DFT results

SrTiO3 in non-crystalline form, reaction Ti-O + H2 → Ti-H + H-O of one molecule with one Ti-O bond, at one 1.79 Å bond picked for a low transition state, with the attacked Ti bonded to 5 O, and the leaving O to 1 Ti and 3 Sr at angles of 108°, 119° and 131° to the bond, at the transition state; r2SCAN+rVV10 (remark: a learned potential made the glass; other bonds change too; reducing the cations instead may be far more favourable; the attacked bond doesn't fully break); imaginary wavenumber with the rest of the glass held still 826 cm-1; distance from the attacked Ti to the leaving O 2.07 Å; distance from the attacked Ti to the molecule's attacking H 2.02 Å; distance from the molecule's attacking H to the transferred H 0.96 Å; distance from the leaving O to the transferred H 1.31 Å
densified glassy SiO2, reaction Si-O + NH3 → Si-NH2 + H-O of one molecule with one Si-O bond, activated complex for one scissile bond (1.64 Å, chosen for a low TS), attacked Si center bound to 4 O, leaving-group O to 2 Si at 122° to the scissile bond; r2SCAN+rVV10 (remark: the glass is a bond-switching model); imaginary wavenumber with the rest of the glass held still 481 cm-1; distance from the attacked Si to the leaving O 2.37 Å; distance from the attacked Si to the molecule's N 1.83 Å; distance from the molecule's N to the transferred H 1.16 Å; distance from the leaving O to the transferred H 1.32 Å
Si2N2O in non-crystalline form, reaction Si-N + CH3OH → Si-OCH3 + H-N of one molecule with one Si-N bond, at the transition state, for one typical 1.75 Å Si–N bond, with the attacked Si bonded to 1 O and 3 N and the leaving N to 3 Si at 87° and 134° to the bond; r2SCAN+rVV10 (remark: a learned potential made the glass; other bonds change too; the attacked bond doesn't fully break); imaginary wavenumber with the rest of the glass held still 1466 cm-1; distance from the attacked Si to the leaving N 1.88 Å; distance from the attacked Si to the molecule's O 1.87 Å; distance from the molecule's O to the transferred H 1.29 Å; distance from the leaving N to the transferred H 1.37 Å